Computed values

Q: What does MACE-MPA-0+D3(BJ) (machine-learned potential) give for HfZrSO [P3m1, No. 156] (1 + 1 superlattice)?
A: The enthalpy of formation is -1.90 eV atom⁻¹.

Q: What does PBE+rVV10L+U give for As2FeGaO6 [R3m, No. 160] (remark: not the ground state)?
A: The largest atomic spin magnetic moment is 4.276 μ_B.